compound  space group  system  theory  remark  result
a rearranged form of α-cristobalite SiO2(101) with NH2, after adsorbing 4.9 HF per nm²  -  1.63 nm² cell  HSE06//r2SCAN+rVV10  the surface is metastable, as it has a lower form  highest occupied level of the slab's upper half (relative to vacuum) -7.02 eV; lowest unoccupied level of the slab's upper half (relative to vacuum) -0.64 eV
amorphous Ga-Zn oxide (Ga:Zn = 2:1)  -  O atom (bonded to 2 Ga and 1 Zn; 3.18 Å from the defect) at interstitial H (charge -1; as H on metal; nearest metals Zn at 1.7 Å, Ga at 1.7 Å, Ga at 2.8 Å, Ga at 3.0 Å and Ga at 3.4 Å)  LAK on r2SCAN geometries  such values missed their lab check; a learned potential made the glass; usually not the lowest form at this charge  quadrupole coupling C_Q of ¹⁷O 4.93 MHz
amorphous indium gallium zinc oxide with an atomic ratio of In:Ga:Zn = 2:3:1  -  Ga atom (bonded to 5 O; to 4 O without the defect; 2.47 Å from the defect) at interstitial H (charge +1; as a hydroxyl; nearest metals Ga at 2.4 Å, Ga at 2.5 Å, Ga at 2.9 Å, Ga at 2.9 Å and In at 3.4 Å)  r²SCAN  such values missed their lab check; a learned potential made the glass  quadrupole coupling C_Q of ⁷¹Ga 10.5 MHz; field-gradient asymmetry η 0.14
an N dangling bond (backed by two Si and one Ga) with added F near the interface of Si3N4 on the polar faces of Al0.25Ga0.75N  -  1.4 Å into the amorphous Si3N4 from interface 1, the metal face, (0001), of Al0.25Ga0.75N against Si3N4  HSE06  one site in one model; the passivant doesn't stay bonded at the defect; the defect moves or rebonds away from this site  net spin moment (charge state -2) 0.00 μB; length of the F atom's shortest bond, to Si (charge state -2) 1.699 Å; intrinsic atomic orbital (IAO) charge of the F atom (charge state -2) -0.61 e
cubic AlOs  Pm-3m, No. 221  isolated [111] wire in vacuum, 0.96 nm in diameter,, 28-atom Al14Os14 repeat unit  RPBE on rescaled r2SCAN geometries  functionals differ widely on its moments  largest atomic magnetic moment 0.41 μB; lowest atomic magnetic moment (negative if opposed to the largest) -0.01 μB; net sum of the atomic magnetic moments (per 28-atom cell) 1.81 μB
near-interfacial V_O center in the SiO2 (amorphous)/β-Ga2O3(-201) stack  -  at a depth of 3.0 Å in amorphous SiO2 from interface 1, 2-fold coordinated by Si  HSE06  one site in one model; one charge is only metastable; not converged with the cell's size; this method missed its lab check; includes rebonding  mass-weighted displacement ΔQ between the charge states (+2/+1) 18.5 amu^½ Å
GaAs  -  Mn at the Ga position (Mn_Ga), charge -1, spin 5/2, about Td symmetry, nucleus: As with 4 Ga at 2.44 to 2.45 Å, 6.2 Å from the atom with the most spin, mean of 12 alike  HSE06  the isotropic part lacks core polarization; in a test radical the isotropic part was over 25% off the all-electron value  principal ⁷⁵As hyperfine value (smallest in size) 3.20 MHz; principal ⁷⁵As hyperfine value (middle in size) 3.28 MHz; principal ⁷⁵As hyperfine value (largest in size) 4.45 MHz
a single Ti adatom on Rh(111) under 1.5% of biaxial tension  -  -  PBEsol  not checked against measurements  hopping diffusion barrier in the easiest direction 0.319 eV
Si  -  S at a substitutional site paired with Bi at a substitutional site (S_Si–Bi_Si), charge 0, spin 1/2, about Cs symmetry, nucleus: Si with 4 Si at 2.35 to 2.37 Å, 3.73 Å from the atom with the most spin, mean of 2 alike  HSE06  probably depends on the cell's size; the isotropic part lacks core polarization  principal ²⁹Si hyperfine value (smallest in size) -17.7 MHz; principal ²⁹Si hyperfine value (middle in size) -18.9 MHz; principal ²⁹Si hyperfine value (largest in size) -21.1 MHz
bixbyite In2O3  Ia-3  Ir on In's site, on the In site with 6 O neighbours at a mean 2.18 Å, net spin 1 μB at charge +1 and 0 μB at charge 0  DD-r2SCAN  such values missed their lab check  relaxation energy (charge +1, from the geometry of charge 0) 0.74 eV; Huang Rhys factor (charge +1, from the geometry of charge 0) 14; effective phonon energy (charge +1, along the +1/0 configuration coordinate) 50 meV; relaxation energy (charge 0, from the geometry of charge +1) 0.76 eV; Huang Rhys factor (charge 0, from the geometry of charge +1) 14; effective phonon energy (charge 0, along the +1/0 configuration coordinate) 48 meV
4H-SiC  P63mc  S on C's site next to a vacancy of Si, in its lowest form at each charge  HSE06  the spin is unsure; not checked against measurements  lowest principal value of the elastic dipole (positive if it expands the crystal) (charge 0) 9.3 eV; middle principal value of the elastic dipole (positive if it expands the crystal) (charge 0) 11.7 eV; highest principal value of the elastic dipole (positive if it expands the crystal) (charge 0) 11.7 eV
amorphous In-Zn-O with In:Zn = 1:5  -  Zn atom (bonded to 4 O; 3.50 Å from the defect) at an O vacancy holding one H (charge -1; as H on metal; the missing O was bonded to 4 Zn; nearest metals Zn at 1.7 Å, Zn at 1.8 Å, Zn at 1.9 Å, Zn at 2.1 Å and Zn at 3.2 Å)  HSE06 on r2SCAN geometries  such values missed their lab check; a learned potential made the glass; it may ionize in a larger cell; metals trap two of the electrons, and in HSE06 such forms are almost never as stable as charge +1; the sign means little, as η is near 1  quadrupole coupling C_Q of ⁶⁷Zn 12.9 MHz
AuSn  P63/mmc  NiAs-type structure, in shear on (0001) along [1-100], other stresses relaxed  r²SCAN  -  true shear stress (at 1.4% shear strain) 0.39 GPa; true shear stress (at 3.5% shear strain) 0.94 GPa; true shear stress (at 7% shear strain) 1.74 GPa; true shear stress (at 10.5% shear strain) 2.44 GPa; true shear stress (at 12.2% shear strain) 2.66 GPa; true shear stress (at 13% shear strain) 2.69 GPa
Pt(111), with a quarter layer of O in fcc hollows (2×2)  -  C atom (in C10H9Ru; bonded to H, 2 C and Ru; one of 9 alike) of the adsorbed product of the step RuCp2 → C10H9Ru* + H* (RuCp2 dissociates at a C-H bond of a ring), coverage 0.94 per nm²  r2SCAN on r2SCAN+rVV10 geometries  the program warned about the relaxation's electronic state; the product may have lower forms  Bader charge of C (ground state) -0.06 e; Bader charge of C (with the core hole, counting its charge) -1.24 e; adsorbate's gain of Bader electrons with the core hole (which overstates the charge transfer) 0.70; range of the initial-state C 1s shifts over the like atoms (highest less lowest) 0.75 eV
monoclinic P21/c HfO2 co-doped with Sc (3.12%) and V (3.12%) on the cation sublattice  -  stress-free, Hf30ScVO64 SQS supercell, one configuration  PBEsol  not checked against measurements  shortest edge of the pseudocubic cell 5.085 Å; middle edge of the pseudocubic cell 5.164 Å; longest edge of the pseudocubic cell 5.265 Å
GaP  -  interstitial H atom paired with a missing P atom (H_i–v_P), charge +2, C3v symmetry, local vibrational mode: the highest of 2, mainly a stretch of Ga-H  r²SCAN  the neighbours' giving way would lower it by roughly 1%  anharmonic fundamental wavenumber (along this mode alone) 1445 cm-1; anharmonic first-overtone wavenumber 2786 cm-1; anharmonic fundamental wavenumber (with D in place of H) 1050 cm-1; anharmonic H/D wavenumber ratio 1.376; anharmonic change of the wavenumber (from the harmonic one) -6.8 %